DFT results

Crystal, Symmetry, Functional, Incompressibility [GPa]
Mg3Zn3S4Te2, P3m1, MACE-MPA-0 (machine-learned potential), 43
TiPdAu2, Pmmn, GGA-PBEsol, 188
Sr3Ag2Mg2P4, P-3m1, HSE06 hybrid DFT, 59
Ti3CN2, #164, PET-OMAD-S (machine-learned potential), 264